DFT results

Task: estimate the r2SCAN result for DyNi2B2C (dysprosium nickel borocarbide) (I4/mmm).
Answer: field gradient Vzz (Ni) 2.65 ×10²¹ V/m², field gradient's asymmetry (Ni) 0.00, quadrupole coupling size (Ni) 10.4 MHz, highest NQR line (Ni) 5.20 MHz, field gradient Vzz (B) -1.24 ×10²¹ V/m² and field gradient's asymmetry (B) 0.00

Q: What does r2SCAN give for Gd2Fe3Si5 (P4/mnc)?
A: The field gradient Vzz (Gd) is 8.24 ×10²¹ V/m², the field gradient's asymmetry (Gd) is 0.35, the quadrupole coupling size (Gd) is 253 MHz and the highest NQR line (Gd) is 129 MHz.